formula  space group  case  method  remark  result
pseudomorphic Co on monolayer h-BN  -  2 monolayers  r2SCAN+rVV10  -  WF 5.03 eV; nearest-neighbor distance from the first layer to substrate N 2.16 Å; Bader atomic charge averaged over the first layer 0.09 e; unsigned Hirshfeld spin moment per atom in the outermost layer 1.88 Bohr magnetons; surface d-band center vs. E_F, top layer -1.91 eV
an adlayer of cod on Ir(111)  -  1.03 nm² cell, cod: 1,5-cyclooctadiene  rev-vdW-DF2  -  work function at a coverage of 1.0 per nm² 4.42 eV; adsorbate Bader charge, averaged over the adlayer, at 1.0 adsorbates/nm² -0.08 e; work function at a coverage of 1.9 per nm² 4.46 eV; adsorbate Bader charge, averaged over the adlayer, at 1.9 adsorbates/nm² -0.20 e; work function at a coverage of 2.9 per nm² 4.65 eV; adsorbate Bader charge, averaged over the adlayer, at 2.9 adsorbates/nm² -0.15 e
acac overlayer on the (321) face of molybdenum  -  1.11 nm² cell, acac: acetylacetonate  rev-vdW-DF2  a forced packing, past saturation  work function at a coverage of 4.5 per nm² 2.99 eV; adsorbate Bader charge, averaged over the adlayer, at 4.5 adsorbates/nm² -1.04 e
coherently strained Zr film on bare MgO(100)  -  film thickness of 2 monolayers  r2SCAN+rVV10  -  WF 4.13 eV; nearest-neighbor distance from the first layer to substrate O 2.46 Å; unsigned Hirshfeld spin moment per atom in the outermost layer 0.45 Bohr magnetons; surface d-band center vs. E_F, top layer 1.58 eV
an adlayer of atomic Cl on Si-terminated MnP-type RhSi(011) (axes b < a < c)  -  1.58 nm² cell  rev-vdW-DF2  the surface itself rearranges; at best metastable in rev-vdW-DF2; may be far too high, as forms that rebuild the surface were set aside  work function at a coverage of 10.7 per nm² 5.93 eV; adsorbate Bader charge, averaged over the adlayer, at 10.7 adsorbates/nm² -0.56 e; work function at a coverage of 11.4 per nm² 5.95 eV; adsorbate Bader charge, averaged over the adlayer, at 11.4 adsorbates/nm² -0.54 e
adlayer of chd on Ru/Si-terminated CsCl-type RuSi(110)  -  1.7 nm² cell, chd: 1,3-cyclohexadiene  rev-vdW-DF2  a forced packing, past saturation  work function at a coverage of 2.9 per nm² 3.55 eV; adsorbate Bader charge, averaged over the adlayer, at 2.9 adsorbates/nm² -0.16 e
MoP  P-6m2, #187  free-standing (0001) nanofilm (thickness 0.8 nm), 5 atomic planes, Mo termination on each side, ordered H adsorption on the top surface at 5.5 atoms nm⁻²  RPBE on rescaled r2SCAN geometries  this method missed its lab check on elements' work functions  WF (avg. of top and bottom faces) 3.94 eV
coherent epitaxial Ag film on Au(111)  -  film thickness of 3 monolayers  r2SCAN+rVV10  -  WF 4.44 eV; nearest-neighbor distance from the first layer to substrate Au 2.88 Å; Bader atomic charge averaged over the first layer 0.10 e; unsigned Hirshfeld spin moment per atom in the outermost layer 0.00 Bohr magnetons; surface d-band center vs. E_F, top layer -4.38 eV
aluminum (110) surface, bare before adsorption, with 6.7 × 10¹⁴ H atoms/cm² adsorbed  -  0.90 nm² supercell  RPBE//r2SCAN+rVV10  a rebuilt layer, which a real surface needn't reach; r2SCAN+rVV10 missed its lab check on level shifts  WF 4.49 eV; work function change upon surface modification 0.46 eV
Cu  Fm-3m, #225  free-standing (110) nanofilm (thickness 2.28 nm), 18 ML thick  RPBE on rescaled r2SCAN geometries  this method missed its lab check on elements' work functions  work function Φ 4.22 eV
atomic F adlayer on Al-terminated RuAl(100)  -  supercell area of 1.07 nm²  rev-vdW-DF2  the surface itself rearranges; may be far too high, as forms that rebuild the surface were set aside  work function at a coverage of 20.5 per nm² 6.13 eV; adsorbate Bader charge, averaged over the adlayer, at 20.5 adsorbates/nm² -0.89 e; work function at a coverage of 21.4 per nm² 6.11 eV; adsorbate Bader charge, averaged over the adlayer, at 21.4 adsorbates/nm² -0.89 e; work function at a coverage of 22.3 per nm² 5.92 eV; adsorbate Bader charge, averaged over the adlayer, at 22.3 adsorbates/nm² -0.90 e
coherent epitaxial Zr film on Hf(0001)  -  film thickness of 2 monolayers  r2SCAN+rVV10  the slab's magnetism may be an artefact  WF 4.12 eV; nearest-neighbor distance from the first layer to substrate Hf 3.20 Å; unsigned Hirshfeld spin moment per atom in the outermost layer 0.95 Bohr magnetons; surface d-band center vs. E_F, top layer 1.45 eV
coherent epitaxial W film on Au(111)  -  film thickness of 3 monolayers  r2SCAN+rVV10  -  WF 4.77 eV; nearest-neighbor distance from the first layer to substrate Au 2.82 Å; Bader atomic charge averaged over the first layer 0.31 e; unsigned Hirshfeld spin moment per atom in the outermost layer 0.00 Bohr magnetons; surface d-band center vs. E_F, top layer 0.09 eV
atomic Ta adlayer on Al-terminated Al3Ta(110)  -  supercell area of 1.4 nm²  rev-vdW-DF2  -  work function at a coverage of 0.7 per nm² 4.09 eV; adsorbate Bader charge, averaged over the adlayer, at 0.7 adsorbates/nm² -0.43 e; work function at a coverage of 17.2 per nm² 4.01 eV; adsorbate Bader charge, averaged over the adlayer, at 17.2 adsorbates/nm² -0.12 e
(112) facet of tetragonal MoSi2, Si-terminated, with adsorbed NH  -  supercell area of 1.24 nm²  rev-vdW-DF2  the surface itself rearranges; at best metastable in rev-vdW-DF2; a forced packing, past saturation  work function at a coverage of 17.7 per nm² 4.03 eV; adsorbate Bader charge, averaged over the adlayer, at 17.7 adsorbates/nm² -1.44 e; work function at a coverage of 19.4 per nm² 3.33 eV; adsorbate Bader charge, averaged over the adlayer, at 19.4 adsorbates/nm² -1.45 e
Al3Sc  Pm-3m, #221  suspended 0.8 nm diameter [100]-oriented nanowire, modeled as a periodic Al9Sc3 cell of 12 atoms  PBEsol on rescaled r2SCAN geometries  this method missed its lab check on elements' work functions  work function Φ 3.81 eV